## 4H-silicon carbide, Co_Si, 4H structure, defect on Si_h with net charge -2 and 3 unpaired electrons, carrier scattering not included, 1e20 defects per cm³, mean over crystal directions
HSE06 (partly with r2SCAN force constants) + T-matrix and Boltzmann transport results
remark: the same calculation in r2SCAN missed its lab check on dopants that give free carriers; leaves out scattering by the defect's spin or reorientation; from a small supercell, whose images affect the defect strongly
lattice thermal conductivity at 300 K with defect scattering from the mass difference only: 290 W/(m·K)